Calculated properties

[r2SCAN+rVV10] SiI4 on clean Cu(111), coverage 1.14 per nm², reacted: split into SiI (on Cu) and 3 × I (on Cu), 3 I-Si bonds opened: net Bader charge on the adsorbate's original atoms = -0.68 e, work function change on adsorption = -0.22 eV